Calculated properties

GGA-PBEsol predicts that monoclinic Co4Cu (space group Cm) (-3% uniaxial strain along [100]) (remark: doubtful) has a total energy per atom referenced to zero strain of 7.889 meV per atom. r²SCAN gives cubic O6PbSrTi2 (space group Fm-3m) (-2% uniaxial strain along [001]) a total energy per atom referenced to zero strain of 4.568 meV per atom and an applied uniaxial stress (σ > 0 for tension) of -5.990 GPa. SevenNet-l3i5 (machine-learned potential) predicts that CuGaO2 (space group R3m) (+2.4% biaxial strain in the (10-10) plane, other dimensions held) has a total energy per atom referenced to zero strain of 8.313 meV per atom and an average in-plane stress (tensile positive) of 4.104 GPa. MACE-MPA-0+D3(BJ) (machine-learned potential) predicts that 3R-MoSSe (space group R3m) (-2% biaxial strain in the (0001) plane) has a total energy per atom referenced to zero strain of 14.15 meV per atom and an average in-plane stress (tensile positive) of -6.267 GPa. PET-OMat-S (machine-learned potential) gives tetragonal nickel monoselenide (NiSe) (space group P4_2/mmc) (+3% uniaxial strain along [001]) a total energy per atom referenced to zero strain of 4.815 meV per atom and an applied uniaxial stress (σ > 0 for tension) of 2.740 GPa. PBE+D3(BJ) predicts that orthorhombic MgO2Zn (space group Pmn2_1) (+0.5% biaxial strain in the (001) plane) has a total energy per atom referenced to zero strain of 0.204 meV per atom and an average in-plane stress (tensile positive) of 0.465 GPa. PET-OMat-S (machine-learned potential) predicts that rhombohedral Co6Nb7 (space group R-3m) (-0.75% biaxial strain in the (0001) plane) has a total energy per atom referenced to zero strain of 1.517 meV per atom and an average in-plane stress (tensile positive) of -2.273 GPa. r²SCAN+D3(BJ) gives trigonal Ga8S3Se5 (space group P3m1) (-1% biaxial strain in the (0001) plane) a total energy per atom referenced to zero strain of 1.995 meV per atom and an average in-plane stress (tensile positive) of -1.391 GPa. LDA predicts that orthorhombic Hf2NbO8Zr (space group Amm2) (+3% shear strain between [001] and [010]) has a total energy per atom referenced to zero strain of 1.272 meV per atom and a shear stress component of 1.340 GPa. PW91 gives hexagonal AlGaIn2O6 (space group P-6m2) (+1.5% shear strain between [0001] and [11-20]) a total energy per atom referenced to zero strain of 0.789 meV per atom and a shear stress component of 1.421 GPa. SevenNet-l3i5 (machine-learned potential) predicts that MoSiC2 (space group P63mc) (+2% biaxial strain in the (0001) plane) has a total energy per atom referenced to zero strain of 11.90 meV per atom and an average in-plane stress (tensile positive) of 8.021 GPa. PBE+D3 gives PbSn2C3 (space group P3m1) (-3% uniaxial strain along [0001]) a total energy per atom referenced to zero strain of 12.07 meV per atom and an applied uniaxial stress (σ > 0 for tension) of -7.611 GPa.